Calculated properties

- gas-phase reaction SiMe4 + NH3 → SiMe3(NH2) + CH4: CCSD(T)//PBE0-D3(BJ) 298 K reaction enthalpy -57.4 kJ mol⁻¹
- reaction SiHN(CH3)2* → N(CH3)2* + SiH* on Si/Ti-terminated C54-TiSi2(131) (axes a < b < c): optB88-vdW//rev-vdW-DF2 (remark: not checked against measurements) Δ_rE for separately adsorbed species 0.05 eV
- decomposition of N₂O* to NO* + N* on the (0001) surface of ruthenium precovered with ethylbenzene at 1.3 molecules per square nanometer, 1.59 nm² cell, PhEt: ethylbenzene: harmonic transition-state theory on RPBE//rev-vdW-DF2 log10 k_f(200 °C) in s⁻¹ 9.9, log10 k_f(300 °C) in s⁻¹ 10.4, log10 k_f(400 °C) in s⁻¹ 10.8, common logarithm of the rate constant of the back reaction in s⁻¹ per site, at 300 °C and unit coverages -6.2, base-10 logarithm of the reaction probability per incident gas molecule at 300 °C, if not blocked by the layer -3.1
- OH adsorbed on GaN(0001) with NH₂ on 3/4 of the top Ga atoms and NH₃ on the remaining 1/4, coverage 0.95 per nm², reacted: OH2 (with H from the surface, unbound): r2SCAN+rVV10 (remark: not checked against measurements; the slab has an unscreened polarization field; other products may be lower) reactive adsorption energy relative to the gas-phase molecule (negative = exothermic) -1.09 eV
- t-Hf₀.₅Zr₀.₅O₂ (112) slab in vacuum (P42/nmc, 8 cation layers), indexed on a 3.6 × 3.6 × 5.2 Å cell, Hf and Zr in alternate planes, with 2 H2O taken up on each face per 37 Å² cell: PBEsol on r2SCAN+rVV10 geometries (remark: not checked against measurements; it may have no barrier to the lower form; sensitive to the arrangement of H; only metastable) magnitude of the vacuum-level step across the film 0.00 eV
- Al₀.₆₇Sc₀.₃₃N (wurtzite), La content 16.7% of cation sites, (0001) film at +1% biaxial strain, one quasi-random Al24Sc16La8N48 cell, single domain: LDA (remark: not checked against measurements) elastic stiffness coefficient c11 (Voigt notation) 204 GPa, elastic stiffness coefficient c12 (Voigt notation) 128 GPa, elastic stiffness coefficient c13 (Voigt notation) 117 GPa, elastic stiffness coefficient c33 (Voigt notation) 175 GPa, elastic stiffness coefficient c44 (Voigt notation) 76 GPa
- 33.3°[111] (1̄ 7 6̄)/(2̄ 3 1̄) ATGB in fcc Ir: RPBE (remark: not checked against measurements) grain-boundary energy γ_GB 1.76 J m⁻²
- neutral Mo atom interacting with a neutral Bi atom in vacuum, lowest electronic state found, relative to the separate atoms: scalar-relativistic PBE0 (remark: not checked against measurements) interatomic potential energy U(r) at r = 0.9 Å 474.1 eV, interatomic potential energy U(r) at r = 1 Å 302.8 eV, interatomic potential energy U(r) at r = 1.1 Å 199.3 eV